Computed values

DFT-HSE06 run on orthorhombic Ag2TlCsI4 (#23) finished: calculated direct band gap = 3.44 eV, calculated band gap with SOC = 3.04 eV, calculated minimum direct band gap with spin-orbit coupling = 3.10 eV
DFT-r2SCAN run on rhombohedral Al4Pt3Rh (#146) finished: closest Rh–Al contact distance = 2.54 Å, closest Pt–Al contact distance = 2.56 Å
DFT-r2SCAN run on tetragonal AlRu5Zr2Si2 (#127) finished: volume-normalized absorption cross section of a small nanosphere in water (400–700 nm) = 9.1 μm²/μm³, volume-normalized absorption cross section of a small nanosphere in water (700–1350 nm) = 2.9 μm²/μm³
r2SCAN+U run on tetragonal Ni6LiO6F (#139) finished: average Bader volume of Li = 2.9 Å^3, average Bader volume of Ni = 8.3 Å^3, average Bader volume of O = 10.3 Å^3, average Bader volume of F = 12.3 Å^3
DFT-r2SCAN run on orthorhombic Zn11Au4Ag9 (#65) finished: density of states at the Fermi level = 0.24 per eV per atom
DFT-r2SCAN run on monoclinic MgSc5As6 (#12) finished: volume-normalized absorption cross section of a small nanosphere in water (400–700 nm) = 13 μm²/μm³, volume-normalized absorption cross section of a small nanosphere in water (700–1350 nm) = 6.2 μm²/μm³
DFT-HSE06 run on La5YBi6 (C2/m) finished: calculated bandgap energy = 0.00 eV
DFT-HSE06 run on Nd5Co2O12 (P1) (remark: 4f moments left out) finished: max abs(m) in Co atomic spheres = 1.77 Bohr magnetons, max abs(m) in O atomic spheres = 0.12 Bohr magnetons